Calculated properties

a-InGaZnO$_4$ at a low density of 5.53 g/cm³, In atom (bonded to 5 O and 1 H; to 6 O without the defect; 2.00 Å from the defect) at interstitial H (charge -1; as H on metal; nearest metals In at 2.0 Å, In at 2.0 Å, Zn at 2.4 Å, Zn at 2.9 Å and In at 3.1 Å)
functional: LAK on r²SCAN geometries
remark: such values missed their lab check, which had only other elements; a learned potential made the glass; usually not the lowest form at this charge
nuclear quadrupole interaction constant C_Q(¹¹⁵In): -198 MHz

amorphous In-Zn oxide (In:Zn = 1:3), In atom (with a share of the trapped electrons; neighbours O at 2.12, 2.15 and 2.16 Å; nearest metal Zn at 3.12 Å; 3.01 Å from the defect) at interstitial H (charge -1; as a hydroxyl; nearest metals Zn at 2.6 Å, In at 2.7 Å, In at 2.8 Å, Zn at 2.9 Å and Zn at 2.9 Å)
functional: LAK on r²SCAN geometries
remark: such values missed their lab check, which had only other elements; a learned potential made the glass; it may ionize in a larger cell; metals trap two of the electrons, and in HSE06 such forms are almost never as stable as charge +1
nuclear quadrupole interaction constant C_Q(¹¹⁵In): 221 MHz
electric-field-gradient (EFG) asymmetry η: 0.67